Simulation summary

Task: estimate the DFT (r2SCAN) result for SrCoSi2 (space group Cmcm, no. 63).
Answer: nearest neighbours (Co–Si) 2.32 Å and nearest neighbours (Sr–Co) 3.12 Å

Task: estimate the r2SCAN shifted to the HSE06 gap result for AgPbSF (space group P4/nmm).
Answer: refractive index at long wavelengths 2.69, electronic permittivity 7.21, refractive index at 589 nm 3.01, birefringence at long wavelengths 0.219, birefringence at 589 nm 0.418 and onset of direct absorption at 1 per μm 2.63 eV

Q: What does DFT (r2SCAN) give for CrCoAs (space group P-62m, no. 189)?
A: The formation energy is -0.22 eV/atom.

Q: What does r2SCAN+U+rVV10 shifted to the HSE06 gap give for RbAgCoBr4 (space group P21/m, no. 11)?
A: The refractive index at 589 nm (at 5° from b) is 1.88, the refractive index at 589 nm (at 53° from a) is 1.88 and the refractive index at 589 nm (at 36° from c) is 1.93.

Q: What does DFT (r2SCAN) give for MnPd12Sn3 (space group P4/mmm)?
A: The volume is 15.8 Å³/atom.

Q: What does hybrid DFT (HSE06) give for Rb2NiBr5 (space group I4mm, no. 107)?
A: The sizes of the largest moments within atomic spheres (Ni) is 1.24 μB.

Task: estimate the r2SCAN+U result for Ba2La2Co4O11 (space group P2/m).
Answer: mean Bader charge (Ba) 1.58 e, mean Bader charge (La) 2.17 e, mean Bader charge (Co) 1.55 e and mean Bader charge (O) -1.24 e

Task: estimate the r2SCAN shifted to the HSE06 gap result for lithium holmium tetraphosphate (space group C2/c, no. 15) (remark: 4f levels left out).
Answer: onset of direct absorption at 1 per μm 8.63 eV, calculated onset above band gap 0.54 eV, onset of direct absorption at 10 per μm 9.09 eV, direct absorption at 589 nm 0.00 per μm and efficiency of an ideal solar cell 0.5 μm thick by direct absorption 0.0 %

Q: What does DFT (r2SCAN) give for Au6ZnSb (space group C2/m, no. 12)?
A: The permittivity at 633 nm (ε1) is -15 and the permittivity at 633 nm (ε2) is 18.

Q: What does DFT (r2SCAN) give for Ti4NbFe5 (space group P4/mmm, no. 123)?
A: The states at the Fermi level is 0.40 per eV per atom.

Task: estimate the DFT (r2SCAN) result for NiFeS4 (space group P21/c, no. 14).
Answer: calculated least direct gap slope with log volume 1.62 eV, log moment slope with log volume 1.28 and hydrostatic bulk modulus 116 GPa

Q: What does r2SCAN+rVV10 give for Tl3RhCl7 (space group Cm, no. 8)?
A: The mean Bader charge (Tl) is 0.81 e, the mean Bader charge (Rh) is 1.08 e and the mean Bader charge (Cl) is -0.50 e.

Task: estimate the DFT (r2SCAN) result for MnGa6 (space group P21/m, no. 11).
Answer: field gradient Vzz (Mn) 2.35 ×10²¹ V/m², field gradient's asymmetry (Mn) 0.62, quadrupole coupling size (Mn) 18.7 MHz and highest NQR line (Mn) 5.27 MHz

Q: What does DFT (r2SCAN) give for La3Pt4As2 (space group C2/m, no. 12) (remark: metallic, and in good metals electrons carry most of the heat)?
A: The bulk over shear modulus is 3.07, the longitudinal sound speed is 3.85 km/s, the transverse sound speed is 1.83 km/s, the mean sound speed is 2.06 km/s, the Debye temperature is 217 K and the minimum lattice thermal conductivity is 0.52 W/(m K).

Q: What does DFT (r2SCAN) give for Zr4NiCu (space group I422, no. 97)?
A: The interband ε2 (3 eV) is 14 and the interband ε2 (5 eV) is 8.1.

Q: What does DFT (r2SCAN) give for Mg5Rh4Au (space group P4/mmm)?
A: The states at the Fermi level is 0.38 per eV per atom.

Q: What does DFT (r2SCAN) give for NiPt (space group Pmc21, no. 26)?
A: The volume is 13.2 Å³/atom.

Task: estimate the DFT (r2SCAN) result for Ag2CuPO4 (space group P1, no. 1).
Answer: bulk over shear modulus 3.65, longitudinal sound speed 4.21 km/s, transverse sound speed 1.89 km/s, mean sound speed 2.13 km/s, Debye temperature 271 K and minimum lattice thermal conductivity 0.81 W/(m K)

Q: What does DFT (r2SCAN) give for Ce2US6 (space group Immm, no. 71)?
A: The sizes of spin moments (with spin-orbit coupling, U) is 1.60 μB.

Task: estimate the r2SCAN shifted to the HSE06 gap result for chalcopyrite InGaP2 (space group I-42d).
Answer: refractive index at 589 nm (across c) 3.44 and refractive index at 589 nm (along c) 3.43

Q: What does r2SCAN+U give for Fr2V3O8 (space group P4bm, no. 100)?
A: The mean Bader basin volume (Fr) is 40.7 Å³, the mean Bader basin volume (V) is 8.0 Å³ and the mean Bader basin volume (O) is 17.9 Å³.

Q: What does r2SCAN+rVV10 give for Pb2SnS2Cl2 (space group C2/m, no. 12)?
A: The volume is 29.0 Å³/atom.

Task: estimate the hybrid DFT (HSE06) result for LiCa2MnH6 (space group Fm-3m, no. 225).
Answer: calculated band gap 3.57 eV

Task: estimate the r2SCAN shifted to the HSE06 gap result for RbAlTiO4 (space group Pna21).
Answer: refractive index at long wavelengths 1.68, electronic permittivity 2.83, refractive index at 589 nm 1.71, birefringence at long wavelengths 0.008, birefringence at 589 nm 0.009 and Abbe number 39